DFT results

* In3AlAs4 (space group P-43m), Er on Al's site, an ordered alloy: DD-RSH-CAM only stable charge 0.00 e
* ordered Ga0.875Al0.125As (space group F-43m, No. 216), Al-site In, an ordered alloy: r²SCAN with HSE06 band edges only stable charge 0.00 e
* ordered Ga0.75Al0.25P (space group P-43m, No. 215), Ga-site In, an ordered alloy: DFT-HSE06 only stable charge 0.00 e
* MgZn3Se4 (space group P-43m), Co on Zn's site, an ordered alloy: DFT-HSE06 (remark: this method missed its lab check) only stable charge 0.00 e
* ordered In0.25Al0.75P (space group P-43m, No. 215), P-site N, an ordered alloy: r²SCAN with HSE06 band edges only stable charge 0.00 e
* BiSbTe3 (space group P2/m, No. 10), Ar at an interstitial site, an ordered alloy: r²SCAN+rVV10 with HSE06 band edges (remark: a lower state may be missing; this method missed its lab check) only stable charge 0.00 e
* galena (PbS) (space group Fm-3m), Cr on Pb's site: DD-RSH-CAM (remark: a further charge may be stable; this method missed its lab check) only stable charge 0.00 e
* rhombohedral BaTiO3 (space group R3m), interstitial Na: r²SCAN with HSE06 band edges (remark: a lower state may be missing; a further charge may be stable) only stable charge 1 e